Simulation summary

ordered Mg0.8Zn0.2Ag (110) surface [P4/mmm], 9.2 Å film | r2SCAN | average nearest-neighbor distance 2.783 Å | slab thickness d between the centres of the outermost atoms 7.184 Å | shortest nearest-neighbor distance 2.701 Å
V2Fe3Pt3 [Pmmm], neutral Pt-on-V antisite, 32-atom cell | r2SCAN (remark: doubtful) | mean radial shift ⟨Δr⟩ of the defect's first neighbours (negative if inward) 0.027 Å | largest displacement of a host atom 0.057 Å
Rb2ScAgF6 [Fm-3m], v(Rb)^× center, 30-atom cell, from the pure elements | PBEsol (remark: doubtful) | formation energy E_f 4.46 eV
Sr2GeO4 [P2_1/c] | PBEsol | ΔHf -2.59 eV atom⁻¹
TaNb9 [P4/mmm], (101) surface, 9.6 Å film | PBEsol | average DOS within approximately ±0.2 eV of the Fermi level 1.129 states/eV per atom
H2MnSeO5 [C2/c], Mn(Se)^× center, 36-atom cell, from the pure elements | r2SCAN (remark: not the ground state) | formation energy E_f -2.75 eV
Ba5InAl5 [P-6m2], Ga(Al) center (4-fold site), 1 in 15 | r2SCAN+D3(BJ)-ATM (remark: doubtful: the cells may differ in a second way, such as a distortion that only some of them made, so their differences needn't come from the stated change) | ΔE_sub -0.46 eV
HfTa3C3 [R3m] | r2SCAN+SOC | average DOS within approximately ±0.4 eV of the Fermi level 0.362 states/eV per atom
Ag2CdSnSe4 [Pm], neutral Sn-on-Cd antisite, 32-atom cell | HSE06 | computed widest DOS gap near the Fermi level EF 1.188 eV | computed HOMO-LUMO energy gap ΔEHL 1.188 eV
HfTi2VO8 [Cm], N substituting for O (site 2 of 8), 1 in 32 | HSE06 | computed HOMO-LUMO energy gap ΔEHL 0.000 eV | net μ_spin per cell 3 μB | max. atomic spin moment ms 0.982 μB
Ba2TiSnO6 [Fm-3m] | vdW-DF3-opt1 | θD from elastic constants 550.7 K
BaSrPt2Ga2 [P-3m1], Rb(Ba) center, 1 in 4 | r2SCAN+SOC | average DOS within approximately ±0.4 eV of the Fermi level 0.594 states/eV per atom
TiS3, ultrathin sheet | PBEsol | CBM depth below vacuum 5.16 eV
OsO2Cl2, ultrathin sheet | LDA | average DOS within approximately ±0.4 eV of the Fermi level 0.722 states/eV per atom
Ti4Fe [I4/m] | LDA | average DOS within approximately ±0.2 eV of the Fermi level 1.345 states/eV per atom
NiPt, (001) film, about 8 Å thick, with Ru for the outermost Ni | HSE06 (remark: doubtful: the cells may be in different spin or electronic states, so their differences needn't come from the stated change) | average DOS within approximately ±0.2 eV of the Fermi level 0.509 states/eV per atom | spin polarisation of the electronic states near the Fermi level -42.48 % | max. atomic spin moment ms 2.285 μB
ZrNiSi [P63mc], (11-20) surface, 4.0 Å film | PBEsol | surface formation energy 2.39 J/m²
CoAg2Al2 [I4mm], Cd substituting for Al (12-fold site), 1 in 10 | LDA (remark: doubtful: it includes the strain energy of another functional's geometry) | ΔE_sub 0.21 eV
KNaWO2F4 [P4/nmm] | PBEsol | a-axis length 6.014 Å | length of lattice vector c 8.306 Å
2H-CuAlO2 (10-10) surface, 7.4 Å film | BEEF-vdW | IP 5.04 eV
Mg2HfGa5 [I4/mmm], (100) surface, 6.0 Å film | HSE06 | average DOS within approximately ±0.2 eV of the Fermi level 0.452 states/eV per atom
Ti5Co4Al [P4/mmm] | MACE-MPA-0 (machine-learned potential) | Voigt–Reuss–Hill shear modulus 49.34 GPa | Young's modulus (Voigt–Reuss–Hill average) 133.7 GPa | elastic tensor component C11 210.2 GPa | elastic tensor component C12 104.8 GPa | elastic tensor component C13 135.2 GPa | elastic tensor component C33 214.5 GPa
CaPdCuGa (11-20) surface [R3m], 17.1 Å film | HSE06 (remark: doubtful: it includes the strain energy of another functional's geometry) | surface formation energy 1.05 J/m²
InSnI3 [C2/m], (110) surface, 8.6 Å film | r2SCAN | surface formation energy 0.10 J/m²